DFT results

H-decorated V_O near the interface of HfO2/SiO2/Si(001), model 2, 1.0 Å into the amorphous SiO2 from interface 1, the upper (001) face of Si against SiO2 | TASK (remark: one site in one model; shallow levels aren't counted) | stable charge state q for E_F = E_V (Si): 1 e | thermodynamically stable charge state for E_F at the Si CBM: 0.00 e
O vacancy with extra N near the Si(001)/SiO2 interface, model 3, 1.8 Å into the amorphous SiO2 from interface 1 | HISS (remark: one site in one model; shallow levels aren't counted; includes a wider rearrangement of the stack; the defect moves or rebonds away from this site; its depth differs with its charge) | stable charge state q for E_F = E_V (Si): 1 e | thermodynamically stable charge state for E_F at the Si CBM: 0.00 e